Crystal, Space group, System, Functional, Volume [Å³ per atom]
Rb3NbO8, No. 121, -0.5% isotropic strain within the (100) plane, GGA-PBE, 17.6